oxygen vacancy (V_O) in the vicinity of the Al2O3/GaN(0001) interface, amorphous Al2O3 on GaN(000-1) (N face), interface no. 2, 1.1 Å from the interface into the Al2O3, site with 3 Al nearest neighbours by HISS (remark: one site in one model; the defect moves or rebonds away from this site; not converged with the cell's size; the same calculation in HSE06 missed its lab check) -> effective Hubbard correlation energy U of the defect at charge -1 0.36 eV
an isolated pair of neutral Rh and Hf atoms, lowest electronic state found, relative to the separate atoms by scalar-relativistic ωB97M-V (remark: not checked against measurements) -> energy relative to the separated atoms at R = 0.8 Å 621.5 eV, energy relative to the separated atoms at R = 0.9 Å 363.0 eV, energy relative to the separated atoms at R = 1 Å 214.7 eV
Si(100)-(2×1):H,OH with one of each on every dimer and all OH along the same edge of the row, O atom (in MoO2; bonded to Mo; one of 2 alike) of the adsorbed product of the step O-H* + O-MoO2Cl* → (O)2MoO2* + HCl (earlier: MoO2Cl2 binds at O-H and loses Cl as HCl), adsorbed at a surface density of 0.85 × 10¹⁴ per cm² by r2SCAN ΔSCF on r2SCAN+rVV10 geometries (remark: its lab check passed, but had no case like this; the product may have lower forms; less sure, as electrons probably drifted into a level that the hole pulls down) -> O 1s XPS peak position on a binding-energy scale zeroed at the adsorbate-free surface's vacuum level and calibrated with one measured line 535.15 eV
gaseous SiH2Br2, name: dibromosilane by ωB97M-V//ωB97X-D3(BJ) -> ionization energy without geometry relaxation 10.83 eV, adiabatic ionization energy 10.30 eV